Computed values

GW (G₀W₀@r2SCAN) gives β-InI3O9 a calculated least direct gap of 5.26 eV, a quasiparticle weight at valence top of 0.76, a quasiparticle weight at conduction bottom of 0.82, a calculated band gap with spin-orbit coupling of 5.15 eV and a calculated least direct gap with spin-orbit coupling of 5.23 eV.

HSE06 gives SnCd3Br8 (R-3m) a calculated least direct gap of 3.77 eV, a calculated band gap with spin-orbit coupling of 2.65 eV and a calculated least direct gap with spin-orbit coupling of 3.72 eV.